Calculated properties

Calculations on an O atom (neighbours Ga at 1.85 Å (which has 3 O), Ga at 1.86 Å (5 O), Zn at 2.00 Å (4 O); 2.99 Å from the defect) at an O vacancy (charge +1; the missing O was bonded to 1 In and 2 Ga; nearest metals Ga at 1.7 Å, In at 2.2 Å, Ga at 2.5 Å, Zn at 3.0 Å and Ga at 3.5 Å) in amorphous InGaZnO4 of low density (5.53 g/cm³) with LAK on r2SCAN geometries (remark: a learned potential made the glass; it may ionize in a larger cell; this form is never the stable one in HSE06) yield a s-channel spin population in the atom's projector augmented-wave sphere of 0.006 electrons and a p component of the local spin magnetization in the PAW sphere of 0.056 electrons.